First-principles data

r2SCAN predicts that Ca2Au2AsSb (P3m1) has a calculated band gap of 0.00 eV.
SevenNet-l3i5 (machine-learned potential) gives TiRuNi3Al3 (Amm2) (uniaxially strained by +1.6% along [100]) a volume of 13.0 Å³ per atom.
PBEsol predicts that CoV (Pm-3m) (+1% uniaxial strain along [110], other dimensions held) has a mean distance to the nearest neighbour of 2.474 Å, a shortest distance from V to its first shell of neighbours of 2.474 Å and a longest distance from V to its first shell of neighbours of 2.490 Å.
PBEsol predicts that gamma-PbGe4O9 (uniaxially strained by +3.6% along [100]) has a calculated smallest direct gap of 3.715 eV.